Simulation summary

Crystal	Space group	Case	Method	Electron work function [eV]
rhombohedral AgAu4	R-3m	(10-11)-oriented surface, 7.6-Å-thick slab	DFT-PBE	4.99
orthorhombic CoMnAs	Pmm2	(100)-oriented surface, 5.3-Å-thick slab	DFT (LDA)	4.27
orthorhombic Mo2Nb	Fmmm	(100)-oriented surface, 4.8-Å-thick slab	DFT-PBE	3.67
orthorhombic GaAlLu2B8	Amm2	(010)-oriented surface, 4.6-Å-thick slab	DFT-r2SCAN	4.09
orthorhombic ZrHfCN	Pmn21	(100)-oriented surface, 9.7-Å-thick slab	DFT-PBEsol	3.59
monoclinic TiZr4C5	C2/m	(100)-oriented surface, 14.2-Å-thick slab	PW91	2.95
NiCu	P4/nmm	(001) surface, 7.0 Å film	DFT-PBEsol	4.69
orthorhombic WTa	Cmme	(110)-oriented surface, 6.6-Å-thick slab	DFT-PBEsol	4.08